Task: estimate the HSE06+D3 result for monoclinic Ag₂In₂TeS₃ in #5.
Answer: formation energy -0.46 eV/atom